DFT results

ordered Cd0.75Zn0.25S0.5Te0.5 (11-20) surface [P3m1], thickness t = 4.3 Å; r²SCAN+SOC (remark: doubtful: it includes the strain energy of another functional's geometry); surface energy: 0.2 J/m2
MgGa [Cmcm]; HSE06; density of states within about 0.2 eV of the Fermi level: 0.252 states/eV per atom; mean Fermi velocity: 11.52 10⁵ m/s
Ti2NbZn [P4/mmm], neutral vacant Nb site, 32-atom simulation cell, with respect to the elemental phases; HSE06 (remark: doubtful: it includes the strain energy of another functional's geometry); defect formation energy: 2.3 eV
WCr4 (110) surface [I4/m], thickness t = 9.2 Å; vdW-DF-C09; density of states within about 0.2 eV of the Fermi level: 0.781 states/eV per atom
Pd4Au2Cu5 (100) surface [C2/m], thickness t = 19.2 Å; r²SCAN+SOC; surface energy: 1.7 J/m2
Pd7CuP2 (100) surface [I4/mmm], thickness t = 3.9 Å; r2SCAN; surface energy: 1.3 J/m2
ordered InGaS2.5Se0.5 [C2]; PBEsol; lowest optical phonon at the zone centre (negative if imaginary): 58.38 cm⁻¹
Ni3Si [Pm-3m], Pt-on-Si substitution, substitution level 1/8; AM05; density of states within about 0.4 eV of the Fermi level: 0.939 states/eV per atom
Al2S2Se [I4_1md]; mBEEF; volume: 25 Å³/atom
Sr4Zn3SF13 [P1], pair in the far arrangement; HSE06 (remark: doubtful); calculated widest gap near the Fermi level: 4.328 eV
TiSe [P-6m2]; HSE06; density of states within about 0.2 eV of the Fermi level: 0.124 states/eV per atom
V3Fe [Pm-3n], Mn-on-Fe substitution, substitution level 1/8; PBEsol; substitution energy: 0.2 eV
SrZrO3 [Pnma], Lu-on-Sr substitution, substitution level 1/8; HSE06; calculated widest gap near the Fermi level: 5.463 eV; calculated gap between filled and empty levels: 0.000 eV
CaCrMoO6 [Cm]; PBEsol; net moment: 0.2 μB/atom
Ca2CdAsBi [Cmc21]; HSE06; calculated band gap: 0.9 eV
BaCoNiP2, (100) film, about 8 Å thick, with Ca for the outermost Ba; r2SCAN; density of states within about 0.2 eV of the Fermi level: 0.553 states/eV per atom
TaMo3Se7Cl [Cm], pair in the far arrangement; LDA; density of states within about 0.4 eV of the Fermi level: 0.316 states/eV per atom
CoNiCuAl3 [P4mm]; HSE12; density of states within about 0.4 eV of the Fermi level: 0.235 states/eV per atom; spin polarisation near the Fermi level: -26.11 %; largest spin moment on one atom: 1.473 μB
Sr2YSbO6 [P2_1/c], Cl-on-O substitution (site 3 of 3), substitution level 1/24; AM05 (remark: doubtful); net spin moment of the cell: 0.111 μB; largest spin moment on one atom: 0.029 μB
Ru4Pt [P6_3/mmc]; OFR2; density of states within about 0.4 eV of the Fermi level: 0.951 states/eV per atom
Mo4SSe4Te3 [Cm], neutral Mo-on-Te antisite (site 1 of 3), 24-atom cell; r²SCAN+rVV10; mean outward shift of the defect site's first shell of neighbours: -0.008 Å; largest shift of a host atom: 0.065 Å
Hf4ZrC2N3 (100) surface [C2/m], thickness t = 4.7 Å; PET-OMAD-S (machine-learned potential); surface energy: 3.1 J/m2
Fe4Ni, (10-11) film, ~8 Å thick ({733} of the parent cubic lattice), outermost Fe replaced by Ru; r2SCAN; calculated band gap: 0.0 eV
paramelaconite (Cu4O3), Mo-on-Cu substitution (2-fold site), substitution level 1/16; r2SCAN (remark: doubtful: the result may have an error that comes from the set-up or the analysis); largest spin moment on one atom: 1.840 μB